Simulation summary

## ZrSn2O6 in Pnnm
r²SCAN results
D_calc: 6.33 g/cm3
cohesive energy (E_coh): 5.72 eV per atom

## Na2TeO3 in Cc
r²SCAN results
D_calc: 4.17 g/cm3
decomposition energy (negative if stable): 15 meV per atom
cohesive energy (E_coh): 3.77 eV per atom